First-principles data

Crystal & Symmetry & Case & Method & Remark & Result \\
\hline
V2W5 & C2/m & - & r2SCAN meta-GGA & - & shortest distance between two atoms 2.676 Å \\
(010) Pd2NiTe2 surface & Ibam & 22.5 Å slab & r2SCAN+rVV10 & - & theoretical band gap 0.00 eV \\
MoReS3Te & Pm & - & r2SCAN+D3(BJ) & - & density of states within about 0.2 eV of the Fermi level 0.586 states/eV per atom \\
SrScAs & P4/nmm & - & PET-OMat-S (machine-learned potential) & - & elastic constant C44 15.48 GPa; Poisson's ratio (Hill average) 0.174; longitudinal speed of sound in a polycrystal 3.394 km/s; transverse speed of sound in a polycrystal 2.132 km/s; elastic Debye temperature 226.1 K \\
Ge6SnSe8 & - & neutral vacancy on the Ge sublattice (V_Ge) in a sheet, calculated in a cell of 30 atoms & DFT (PBEsol) & - & height between the outermost atoms 4.064 Å; mean outward shift of the defect site's first shell of neighbours 0.053 Å; largest shift of a host atom 0.944 Å \\
Ru2Ge3 & P-4c2 & Mg substituting for Ru (site 1 of 3), 1 in 16 & DSH & - & theoretical gap between filled and empty levels 0.075 eV \\
Ge2Si5C5 & P3m1 & Sn on the Si site (Sn_Si) (site 3 of 5), 1 of 20 replaced & DFT (PBEsol) & - & density of states within about 0.4 eV of the Fermi level 0.130 states/eV per atom \\
NbW2MoS8 & Pmm2 & neutral W vacancy (site 1 of 2), 24-atom cell, from the pure elements & HSE06+D3(BJ) & doubtful: it includes the strain energy of another functional's geometry & defect formation energy 7.40 eV \\
TaV2N3 & R32 & - & LAK & - & volume 9.6 Å³ per atom \\
RbGaHf2O6 & P4/mmm & neutral vacancy on the O sublattice (V_O) (4-fold site), vs. pure elements, 30 atoms/cell & r2SCAN meta-GGA & - & defect formation energy 2.28 eV \\
MgPd5Al4 & P4/mmm & (110) surface, 6.4 Å film & DFT (PBEsol) & - & work function 4.65 eV \\
Th2S2SeH2 & R-3m & - & rVV10 & - & energy of formation -1.53 eV per atom \\